First-principles data

Compound & System & Functional & Remark & Reaction energy (from the separated reactants to the adsorbed products) [eV] \\
\hline
Cl-covered m-HfO$_{2}$($\bar{1}$11) (terminal: 2.3 nm⁻², bridging: 6.9 nm⁻²) & reaction Cl* + RuO4 → RuO4Cl* (bound by one of its O in the place of that Cl), A = 1.31 nm² per cell & rev-vdW-DF2//r²SCAN+rVV10 & not checked against measurements; includes the strain of a crowded layer & 0.65 \\